Computed values

crystal & space group & case & theory & remark & result \\
\hline
W2Re2S3Se5 & P3m1 & - & PBE+D3(BJ) & - & density of states within about 0.4 eV of the Fermi energy 0.432 states/eV per atom \\
Sr$_2$ZrTiO$_6$ & No. 225 & - & HSE06 hybrid DFT & - & calculated energy band gap 3.96 eV \\
NaKH$_2$S$_2$ & No. 49 & - & GGA-PBE & - & electron effective mass 0.43 mₑ \\
Ni4PdCuSn2 & R-3m & - & MACE-MPA-0 (machine-learned potential) & without LO-TO splitting & highest phonon wavenumber at q = 0 (without LO–TO splitting) 202 cm^-1 \\
Ni$_2$AgSn & No. 225 & - & PET-OMat-S (machine-learned potential) & - & cell volume per atom 14.7 Å^3/atom \\
Sr2HfSnO6 & Fm-3m & at 4 GPa & optB88-vdW & - & directionally averaged hole effective mass (harmonic mean) 1.204 mₑ \\
LiNbS$_3$ & No. 161 & +1.5% biaxial strain in the (0001) plane & mBJ & - & calculated lowest direct band-gap energy E$_{dir}$ 1.268 eV \\
NaAgClBr & No. 160 & - & GGA-PBE & - & cell volume per atom 24.9 Å^3/atom \\
strontium acetylide-II & No. 15 & - & HSEsol & - & calculated lowest direct band-gap energy E$_{dir}$ 3.880 eV \\
BiIn3O6 & R3 & - & GGA-PBE & - & unit-cell edge length a 5.715 Å; c-axis lattice parameter 14.99 Å; mass per unit volume 7.631 g/cm³; ⟨d$_{NN}$⟩ 2.187 Å; shortest Bi nearest-neighbour distance 2.335 Å; largest Bi–ligand distance in the first coordination shell 2.459 Å \\
Ti2N2O & Cmc21 & -1% biaxial strain in the (100) plane & SevenNet-0+D3(BJ) (machine-learned potential) & - & ΔE vs. the undeformed cell 0.714 meV per atom; average of the two in-plane principal stresses (tension taken as positive) -0.751 GPa \\
GeAl & No. 65 & - & GGA-PBEsol & - & formation energy per atom 0.15 eV atom⁻¹ \\